DFT results

amorphous oxide of Ga and Zn in the atomic ratio 1:1, O atom (bonded to 2 Ga and 1 Zn; 3.21 Å from the defect) at an O vacancy holding one H (charge -1; as H on metal; the missing O was bonded to 2 Ga and 1 Zn; nearest metals Ga at 1.8 Å, Ga at 1.8 Å, Zn at 2.4 Å, Zn at 3.0 Å and Zn at 3.3 Å); r²SCAN (remark: such values missed their lab check; a learned potential made the glass; metals trap two of the electrons); C_Q(¹⁷O): -3.21 MHz; electric field gradient asymmetry parameter: 0.87